Fe2MnSb3 (#193); r²SCAN; ΔHf: 0.0 eV/atom
AuCu2V (#194); r²SCAN; ΔHf: 0.1 eV/atom
Sc5Sn3 (#193); r²SCAN; ΔHf: -0.8 eV/atom
InN3Zn3 (#139); r²SCAN; ΔHf: 0.2 eV/atom
zinc-blende manganese(II) oxide; r²SCAN+U; ΔHf: -2.0 eV/atom [measured: MnO (Fm-3m): formation enthalpy = -2.02 eV/atom (298 K)]
rock-salt ZrN (Fm-3m); r²SCAN; ΔHf: -1.9 eV/atom [measured: formation enthalpy = -88 kcal/mol (rock-salt, 298 K)]
B2FeNb (#62); r²SCAN; ΔHf: -0.4 eV/atom
Bi2PoTe2 (#12); r²SCAN+rVV10; ΔHf: -0.2 eV/atom